Computed values

At the r2SCAN meta-GGA level, W-doped Σ5 (310)[001] symmetric tilt grain boundary of bcc Mo (1 solute atom per 0.78 nm²) (remark: this method missed its lab check) shows an E_seg at the most favorable segregation site, relative to a substitutional site in bulk Mo (negative if bound) of 0.02 eV.